DFT results

With r²SCAN+rVV10, we obtain for the etch step (*O)3Si(CH3) + HCl(g) → (*O)2SiCl(CH3) + *OH (HCl breaking the Si-O back bond) on amorphous SiO2 functionalized with Si-CH3 at 4.1 groups per nm² (at the Si that starts bonded to O at 1.62, O at 1.64, O at 1.67 and C at 1.85 Å, whose 1.62 Å bond breaks, 1.45 nm² cell) (remark: one patch of a glass that a learned potential made; one site of one small amorphous model; the saddle covers only part of the step) a Si-Cl distance at the transition state (a bond that the reaction forms) of 2.16 Å, a O-H distance at the transition state (a bond that the reaction forms) of 0.97 Å, a Cl-H distance at the transition state (a bond that the reaction breaks) of 2.67 Å and a Si-O distance at the transition state (a bond that the reaction breaks) of 2.25 Å.

With r²SCAN+rVV10, we obtain for the reaction Si-H* + HfCpCl3 → Si-Cl* + HfH(C5H5)Cl2 (HfCpCl3 = trichloro(cyclopentadienyl)hafnium) on Si(100)-(2×1):H with one H per dimer atom (1.18 nm² cell) a Si-Cl distance at the transition state (a bond that the reaction forms) of 2.21 Å, a Hf-H distance at the transition state (a bond that the reaction forms) of 1.92 Å, a Si-H distance at the transition state (a bond that the reaction breaks) of 2.00 Å, a Hf-Cl distance at the transition state (a bond that the reaction breaks) of 2.67 Å, a lower bound on the transition state's imaginary frequency of 43 cm-1 and a zero-point correction to the transition-state energy (relative to the separated reactants) of -0.01 eV.